Computed values

With PET-OMAD-S (machine-learned potential), we obtain for Zr4C2N (Cmmm) an energy relative to the composition-weighted average of Zr4N3 and Zr4C3 in their Cmmm forms of 1.078 meV/atom.